DFT results

According to HSE06 on r2SCAN+rVV10 geometries, zinc- and silicon-codoped wurtzite AlN, with 16.7% and 16.7% of cation sites occupied, respectively ((0001) film, -1% biaxial strain, Al32Zn8Si8N48 SQS cell, homogeneous polarization switching via the h-BN-like structure) has a computed E_gap (at the transition state) of 3.95 eV.
At the r2SCAN+rVV10 level, the band of the antisymmetric C-H stretch of CH3 bonded to N (the 3rd highest in wavenumber of 3 such; one mode per cell) at the reacting site after the step SiMe3(NMe2) → SiMe3* + NMe2* on bare β-Si3N4(0001) (1.5 nm² cell) (remark: the product may have lower forms) shows a bond length averaged over the stretching bonds of 1.097 Å and an axial component of the bond's Cartesian interatomic force constant of 28.6 eV/Å².
According to r2SCAN+rVV10, one bismuth atom on an unsupported, defect-free monolayer of 1T-ZrS2 (at the preferred binding site) (remark: the spin state depends on the k-mesh) has a site-projected moment of Bi (Hirshfeld scheme) of 1.80 Bohr magnetons and a net magnetic moment (spin) of 3 Bohr magnetons.
According to r2SCAN+rVV10, a shorted metal-ferroelectric-metal structure of Pca2_1 HfO2(001) with Mo(110) as top and bottom electrodes (8 cation planes thick, bcc Mo strained to fit the film, abrupt single-domain model, polarization counted from cubic fluorite, with 1/2 O added for each outermost cation at its top interface, polarized toward the top interface) (remark: not checked against measurements) has an Ez in the film (+z along the out-of-plane polarization) of -1.0 MV/cm.
According to r2SCAN on r2SCAN+rVV10 geometries, an N atom (in C4H13N2OZr; bonded to 2 C and Zr; accepting an H bond from O; one of 2 alike) of the adsorbed product of the step O-Zr(NMe2)3* + H2O → O-Zr(NMe2)2(OH)* + HNMe2 (earlier: Zr(NMe2)4 binds at O-H and loses NMe2 as HNMe2) on (0001)-oriented hexagonal La2O3 with a hydroxylated surface carrying 10.0 OH sites per nm² (areal coverage of 0.83 per square nanometer) (remark: one of several forms of this termination; the surface is metastable, as it has a lower form; the product may have lower forms; a little less sure, as it converged slowly) has a Bader charge of N with the core hole (hole charge included) of -1.22 e and a change in adsorbate Bader electron population from the ground state to the core-hole state (overestimates electron transfer) of 0.17.
According to DD-PBE0 on HSE06 geometries, Mn on C's site in C (space group Fd-3m) (charge 0, spin 1/2, about D2d symmetry, nucleus: Mn with 12 C at 1.76 to 2.57 Å, part of the defect and with the most spin) (remark: transition-metal guests' couplings missed their lab check; the orbital term is left out, and may be large) has an A_iso(⁵⁵Mn) of -31.3 MHz and a ⁵⁵Mn anisotropic hyperfine coupling b (A∥ = a + 2b) of 132 MHz.
At the rev-vdW-DF2 level, an ordered monolayer of the phosphonic acid C11H25O4P (R-PO(OH)2 → RPO3H* + H*, R = 11-hydroxyundecyl, H* on a surface anion) on uncoated rutile-phase TiO2(110) (packing density 2.61 molecules/nm², 1 per supercell) (remark: this kind of calculation missed its lab check; sensitive to the slab's thickness) shows a height of the monolayer's topmost atom above that of the uncoated surface, excluding hydrogen atoms of 8.9 Å.
At the DFT-PBEsol level, the band of the O-H stretch of hydrogen-bonded OH bonded to two Al and Hf (the lower in wavenumber of 2 such; one mode per cell) at the reacting site after the step O-H* + Hf(OMe)4 → O-Hf(OMe)3* + MeOH on surface-hydroxylated α-Al2O3(0001) with bridge-bonded OH at an areal density of 15.3 nm⁻² (A_cell = 1.4 nm²) (remark: not checked against measurements; the product may have lower forms) shows a surface-normal component of the infrared intensity per cell of 0.4 km/mol.
According to HISS, a Si vacancy in ZrSiO4 (space group I41/amd) (total magnetic moment 1 μB for q = -3 and 0 μB for q = -4) (remark: one charge is never the lowest (negative U); such values missed their lab check) has a luminescence band width at 0 K for capture of an electron by the defect with charge -3 of 0.66 eV and a full width at half maximum of the emission band at 0 K for hole capture at charge -4 of 0.64 eV.
At the LAK on r2SCAN geometries level, carbon-doped cubic BN (space group F-43m), 1.56% B-site substitution, 1.3×10²¹ cm⁻³ (periodic impurity array (q = 0), undoped r2SCAN latt. params., site sym. 3m, w/o SOC) (remark: not checked against measurements; other states lie between the host-like edges) shows a computed doping-induced change in the separation of the host-like conduction and valence band edges of -0.068 eV.
At the rev-vdW-DF2//r2SCAN+rVV10 level, the reaction GeH2* → GeH* + H* (decomposition of an adsorbed fragment; the group's H moves to a surface Ge atom that is bonded to its site) bridging neighbouring atoms of two dimers in one row (Ge and Ge) on otherwise unpassivated Ge(001)-(2×1) (lateral cell area of 2.56 nm²) (remark: not checked against measurements; the surface rearranged as it relaxed) shows an energy of reaction to the product, lowest-energy site found of -0.62 eV.
According to LAK on r2SCAN geometries, an O atom (bonded to 2 Ga and 1 Zn at 1.83 to 2.03 Å) (the lower in coupling of 2 such) in amorphous Ga-Zn oxide (Ga:Zn = 1:1) (defect-free, quenched sample 6) (remark: such values missed their lab check; a learned potential made the glass; the sign means little, as η is near 1) has a C_Q (e²qQ/h) of ¹⁷O of 4.29 MHz.
At the LAK on r2SCAN geometries level, an O atom (bonded to 1 Ga and 2 Zn; to 1 Ga and 3 Zn without the defect; 2.66 Å from the defect) at an O vacancy (charge +2; the missing O was bonded to 4 Zn; nearest metals Zn at 2.4 Å, Zn at 2.5 Å, Zn at 2.7 Å, Zn at 2.8 Å and Zn at 3.2 Å) in amorphous gallium-zinc oxide (1:2 Ga:Zn) (remark: such values missed their lab check; a learned potential made the glass) shows a C_Q (e²qQ/h) of ¹⁷O of 5.25 MHz.
At the r2SCAN ΔSCF on r2SCAN+rVV10 geometries level, a Cl atom (bonded to W; Cl-W 2.30 Å) of intact adsorbed WCl5 on Si-terminated bare CoSi2(111) surface (outermost trilayer Si-Co-Si) (areal coverage of 0.91 per square nanometer) (remark: not checked against measurements; may be in another magnetic state; at best metastable, as a reacted form is lower) shows a ΔBE(Cl 2p3/2) vs. Cl bonded to H in HCl(g) (adsorbate-free surface work function Φ added) of -4.45 eV, a Cl 2p3/2 BE shift, initial-state part (adsorbate-free surface WF added, reference: Cl bonded to H in gas-phase HCl) of 0.32 eV and a Cl 2p3/2 BE shift due to final-state effects, referenced to Cl bound to H in HCl vapor (WF of the adsorbate-free surface added to the BE) of -4.77 eV.
At the transition-state theory on RPBE level, Ni/Co(0001) (single adatom, 1.5% biaxial compression) (remark: not checked against measurements) shows a per-path rate constant for hopping in the lowest-barrier direction at 25 °C of 1.6e+10 s⁻¹ and a per-path rate constant for hopping in the lowest-barrier direction at 100 °C of 4.3e+10 s⁻¹.
At the r2SCAN on HSE06 geometries level, substitutional In on the Ga site next to substitutional Mn on the Ga site in wurtzite GaN (charge +2, spin 1, about C1 symmetry, nucleus: N with 1 Mn at 1.82 Å and 3 Ga at 2.04 Å, 1.82 Å from the atom with the most spin, mean of 2 alike) (remark: in a test radical the isotropic part was over 25% off the all-electron value) shows an isotropic part of the nitrogen-14 hyperfine tensor of -1.21 MHz and a dipolar hyperfine coupling T of ¹⁴N (A∥ = A_iso + 2T) of -1.64 MHz.